Calculated properties

GGA-PBEsol run on Zr2Co2Ag in Immm, +1.5% biaxial strain in the (001) plane finished: average volume per atom = 16 Å^3/atom
rSCAN run on cubic MgTiPd2 in No. 225, same cell size and shape as MgHfPd2 finished: density of states within about 0.2 eV of the Fermi energy = 0.831 states/eV per atom, average electron speed at the Fermi level = 3.982 10⁵ m/s